Mo3 V1 in Cmmm, (010) surface, 4.4 Å film by GGA-PBE → density of states within about 0.2 eV of the Fermi level 1.072 states/eV per atom
Pd1 Pt1 Si1 in I4̄m2, (100) surface, 10.2 Å film by GGA-PBE (remark: doubtful) → density of states within about 0.2 eV of the Fermi level 0.366 states/eV per atom
B2 nickel monoaluminide in Pm3̄m by PW91 → density of states within about 0.2 eV of the Fermi level 0.420 states/eV per atom, mean Fermi velocity 7.015 10⁵ m/s
Co1 Mn1 Ni1 Pd1 in Pmm2, (110) surface, 6.3 Å film by GGA-PBEsol → density of states within about 0.2 eV of the Fermi level 0.956 states/eV per atom, spin polarisation near the Fermi level -61.62 %, largest spin moment on one atom 3.732 μB
In, (110) film, about 10 Å thick by GGA-PBE → density of states within about 0.2 eV of the Fermi level 0.470 states/eV per atom
Mo1 N2 Ta1 in P3̄m1 by GGA-PBEsol → density of states within about 0.2 eV of the Fermi level 0.382 states/eV per atom, mean Fermi velocity 6.304 10⁵ m/s
Au1 Cu1 Sn2 in P3̄m1, (101̄0) surface, 11.0 Å film by GGA-PBE (remark: doubtful) → density of states within about 0.2 eV of the Fermi level 0.437 states/eV per atom
Cu1 Ni1 Ti1 Zn1 in P4mm, (110) surface, 4.3 Å film by GGA-PBE → density of states within about 0.2 eV of the Fermi level 0.997 states/eV per atom
Al2SbAs in P4mm by LDA (remark: doubtful) → density of states within about 0.2 eV of the Fermi level 0.114 states/eV per atom
ZrNbCN in P3m1 by GGA-PBEsol → density of states within about 0.2 eV of the Fermi level 0.199 states/eV per atom, shear modulus (Hill average) 162.2 GPa, Young's modulus (Hill average) 408.9 GPa, elastic constant C11 529.9 GPa, elastic constant C12 167.5 GPa, elastic constant C13 148.6 GPa
Al2 Co1 Ru1 in P4/mmm, (110) surface, 6.2 Å film by GGA-PBEsol → density of states within about 0.2 eV of the Fermi level 0.956 states/eV per atom, spin polarisation near the Fermi level -36.42 %, largest spin moment on one atom 0.601 μB
LaIrSi3 in I4mm by RPBE → density of states within about 0.2 eV of the Fermi level 0.310 states/eV per atom
Ba1 Mg2 N2 in P2/m, (110) surface, 5.4 Å film by GGA-PBE → density of states within about 0.2 eV of the Fermi level 0.118 states/eV per atom
IrPtAl2 in P4/mmm, (110) surface, 8.2 Å film by LDA → density of states within about 0.2 eV of the Fermi level 0.511 states/eV per atom
Ba1 Si4 Sr1 in I4̄m2, (100) surface, 9.0 Å film by vdW-DF-cx → density of states within about 0.2 eV of the Fermi level 0.360 states/eV per atom
C1 Si9 in Imm2, (100) surface, 7.3 Å film by GGA-PBEsol → density of states within about 0.2 eV of the Fermi level 0.260 states/eV per atom
N2 Ti1 Zr1 in P4/mmm, (110) surface, 4.4 Å film by GGA-PBE → density of states within about 0.2 eV of the Fermi level 0.574 states/eV per atom
Ba1 Ge2 Zr1 in Pmn2₁, (100) surface, 5.8 Å film by LDA → density of states within about 0.2 eV of the Fermi level 0.521 states/eV per atom
C1 W1 Zr1 in P3m1, (112̄0) surface, 7.8 Å film by GGA-PBEsol → density of states within about 0.2 eV of the Fermi level 0.704 states/eV per atom
As1 Ni2 Sb1 in P6̄m2, (112̄0) surface, 9.4 Å film by GGA-PBEsol → density of states within about 0.2 eV of the Fermi level 0.621 states/eV per atom
Hf1 N2 W1 in P6̄m2, (112̄0) surface, 5.9 Å film by GGA-PBE → density of states within about 0.2 eV of the Fermi level 0.685 states/eV per atom
Si4 Ti1 Zr1 in Amm2, (010) surface, 7.2 Å film by GGA-PBE → density of states within about 0.2 eV of the Fermi level 0.626 states/eV per atom
S4 Sn1 Ti1 in P2/m, 2D slab, 3 layers by vdW-DF (remark: doubtful) → density of states within about 0.2 eV of the Fermi level 0.152 states/eV per atom
Ta2NbRu3 in P4/mmm, (110) surface, 4.3 Å film by GGA-PBE → density of states within about 0.2 eV of the Fermi level 1.203 states/eV per atom
Fe1 La1 Si1 in P4/nmm, (100) surface, 12.1 Å film by revPBE (remark: doubtful) → density of states within about 0.2 eV of the Fermi level 1.182 states/eV per atom
Co (cobalt), (111) thin film, about 8 Å thick, with Pd for the outermost Co by AM05 → density of states within about 0.2 eV of the Fermi level 0.869 states/eV per atom, spin polarisation near the Fermi level -50.86 %, largest spin moment on one atom 1.722 μB
PtFe3, (111) film, about 8 Å thick by GGA-PBEsol → density of states within about 0.2 eV of the Fermi level 1.216 states/eV per atom, spin polarisation near the Fermi level -59.18 %, largest spin moment on one atom 2.796 μB
Al2 Cu1 Rh1 in P4/mmm by LDA → density of states within about 0.2 eV of the Fermi level 0.296 states/eV per atom, mean Fermi velocity 7.195 10⁵ m/s
PdNiGeSi in P21, (001) surface, 11.1 Å film by r²SCAN → density of states within about 0.2 eV of the Fermi level 0.444 states/eV per atom
Sb1 Ti2 in I4/mmm by GGA-PBE → density of states within about 0.2 eV of the Fermi level 0.958 states/eV per atom
Nb1 O4 Ti1 in I4̄m2, (100) surface, 5.9 Å film by GGA-PBEsol → density of states within about 0.2 eV of the Fermi level 0.377 states/eV per atom, spin polarisation near the Fermi level 7.91 %, largest spin moment on one atom 0.062 μB
LiC12 in P6/mmm, sheet, 2 layers by PBE+D4 → density of states within about 0.2 eV of the Fermi level 0.139 states/eV per atom